{"compound": "copper cluster (n = 3) on a monolayer WS2 support", "system": "lowest form found, unreacted with the surface", "method": "rev-vdW-DF2", "remark": "the same calculation in r2SCAN+rVV10 missed its lab check", "Eb/n relative to isolated adatoms (positive = attractive) [eV]": 0.71, "dissociation energy for loss of one atom as an isolated adatom [eV]": 1.00, "energy per atom above the bulk-metal reference [eV]": 1.77, "binding energy per atom relative to free atoms (positive = bound) [eV]": 1.83}
{"compound": "wurtzite gallium nitride", "space_group": "No. 186", "system": "W_{i}, net spin 2 μB at charge +2 and 1 μB at charge +1, in a metastable form at charge +1", "method": "HISS + one-dimensional multiphonon theory with HSE06 coupling", "remark": "from an extrapolated curve; near or past the s-wave limit, so it only shows fast capture; such values missed their lab check badly, and real capture can be far faster", "direct multiphonon electron capture cross-section at 300 K, charge state +2 [cm²]": 1e-12}
{"compound": "(10-10) surface of AlN with one NH2 group bonded to each outermost aluminum and one hydrogen atom to each outermost nitrogen", "system": "band of the rock of CH3 bonded to N (the highest in wavenumber of 3 such; 3 modes per cell) at the reacting site after the step N-H* + Hf(NMe2)4 → N-Hf(NMe2)3* + HNMe2, 0.9 nm² cell", "method": "r²SCAN+rVV10", "remark": "noisy force constants; the product may have lower forms", "participation of the named motion in the band [%]": 70}
{"compound": "gas-phase reaction HfH3 → HfH2 + H", "method": "a collision-limit estimate on r²SCAN-D4//PBE0-D3(BJ)", "remark": "not checked against measurements", "maximum possible log10 k∞ at 200 °C, k∞ in s⁻¹": -18.8, "maximum possible log10 k∞ at 300 °C, k∞ in s⁻¹": -12.8, "maximum possible log10 k∞ at 400 °C, k∞ in s⁻¹": -8.5}
{"compound": "an adatom of C on free-standing monolayer 2H-MoTe2", "method": "hybrid DFT (HSE06)", "remark": "the same atoms are lower as another defect; not checked against measurements", "formation energy when neutral (from graphite) [eV]": 4.72}
{"compound": "gaseous ZrCl3(NH2)", "system": "name: amidotrichlorozirconium", "method": "ωB97X-D3(BJ)", "q_Hirshfeld(Zr) [e]": 0.67, "Hirshfeld atomic charge of each Cl [e]": -0.19, "amido ligand charge (Hirshfeld) [e]": -0.10}
{"compound": "aqueous cleavage of the Si-O bond of Si(CH3)2(CH2OC(O)(C(CH3)(=CH2)))-OCH2CH3 by acid hydrolysis with H3O⁺", "system": "3 further explicit waters, etchant at 1 mol/L, associative path", "method": "r²SCAN-D4/SMD//B3LYP-D4", "remark": "this method missed its lab check; the change with temperature is unreliable", "log10 of the per-bond transition state theory rate in s⁻¹ at 80 °C in 1 M etchant": 1.0, "log10 of the per-bond transition state theory rate in s⁻¹ at 160 °C in 1 M etchant": 1.3}
{"compound": "an isolated pair of neutral Ge and Os atoms", "system": "lowest electronic state found, head-on collision, by centre-of-mass energy", "method": "scalar-relativistic Hartree-Fock", "remark": "not checked against measurements; lacks spin-orbit coupling, which matters here", "r_min at 1 eV [Å]": 1.922, "r_min at 3 eV [Å]": 1.827, "r_min at 10 eV [Å]": 1.638, "r_min at 30 eV [Å]": 1.412, "r_min at 100 eV [Å]": 1.139}
{"compound": "bare Cu(111)", "system": "HfI4 adsorbed on a full inhibitor layer of butanethiol (bound by BuSH → C4H9S* + ½ H2; 6.1 per nm²), less one molecule per cell,, 1.48 nm² cell", "method": "optB88-vdW//r²SCAN+rVV10", "remark": "not checked against measurements", "non-dissociative adsorption energy (negative if bound) [eV]": -0.83}
{"compound": "wurtzite Al0.67Sc0.33N with 8.33% Y on the cation sublattice", "system": "(0001) film at -1% biaxial strain, one quasi-random Al28Sc16Y4N48 cell", "method": "DFT (LDA)", "remark": "the same calculation in r2SCAN+rVV10 missed its lab check", "high-frequency dielectric constant perpendicular to the c axis": 5.65, "ion-clamped dielectric constant parallel to c": 5.86}
{"compound": "monoclinic ZrO2, space group P21/c, with Sc on 12.5% and Nb on 12.5% of cation sites", "system": "stress-free, one quasi-random Zr24Sc4Nb4O64 cell", "method": "HSE06 on r²SCAN+rVV10 geometries", "remark": "not checked against measurements", "ΔE relative to the polar Pca2_1 phase [meV per formula unit]": -61.0}
{"compound": "adsorption of NH2 on bare hexagonal La2O3(0001)", "system": "coverage 0.83 per nm², intact", "method": "ωB97M-V//r²SCAN+rVV10", "remark": "not checked against measurements", "adsorption energy E_ads (negative = exothermic) [eV]": -0.56}